Computed values

According to DFT-PBEsol, a (112̄0) slab of intermetallic MgCu₂In in P6₃/mmc (10.9 Å film) (remark: doubtful) has a density of electronic states g(E) within roughly 0.2 eV on either side of the Fermi level of 0.416 states/eV per atom.
According to DFT-HSE06, a neutral molybdenum-on-tantalum antisite (next to 2 Mo and 6 W) in intermetallic Ta₃W₂Mo in Cmmm (36-atom cell) has a density of electronic states g(E) within roughly 0.4 eV on either side of the Fermi level of 0.605 states/eV per atom.
At the DFT-r2SCAN level, the (11-20) surface of Ta4ZnGaC2 in P-6m2 (4.6 Å film) shows an E_vac − EF of 3.8 eV.
According to DFT-HSE06, a (112̄0) slab of intermetallic Sc₄NiCu₂Ga in R3̄m (4.5 Å film) (remark: doubtful: it includes the strain energy of another functional's geometry) has a specific surface energy of 1.3 J m⁻².
According to r2SCAN+rVV10, intermetallic Mg₅Pd₆Sn in P2/m has a volume per atom of 16 Å³ per atom.
At the HSE12s level, CaYPt2 in Amm2 shows a calculated band gap of 0.0 eV.
At the DFT-r2SCAN level, the (10-10) surface of La6AlTe2 in P-62m (22.4 Å film) shows an E_vac − EF of 2.9 eV.
According to DFT-r2SCAN, a neutral Ga-on-Sc antisite in ScHfCuGa in F-43m (32-atom cell) has an average nearest-neighbor outward relaxation at the defect site of -0.040 Å and a maximum displacement of a host atom from its unrelaxed position of 0.114 Å.
At the DFT-r2SCAN level, a (100) slab of intermetallic Nb₃V₅ in Cmmm (7.8 Å film) shows a density of electronic states g(E) within roughly 0.2 eV on either side of the Fermi level of 1.034 states/eV per atom.
At the DFT-r2SCAN level, the (100) surface of Zr2Ni2Au in P4/mbm (10.4 Å film) shows a density of electronic states g(E) within roughly 0.2 eV on either side of the Fermi level of 0.667 states/eV per atom.
At the DFT-r2SCAN level, intermetallic Mo₂MnV₂Co in C2/m shows an average nearest-neighbor distance around Mn (CN = 6) of 2.394 Å and an average nearest-neighbor distance around V (CN = 6) of 2.382 Å.
According to DFT (LDA), a (001) slab of intermetallic TiPt₂Zn₂ in C2/m (13.3 Å film) (remark: doubtful: it includes the strain energy of another functional's geometry) has a specific surface energy of 2.0 J m⁻².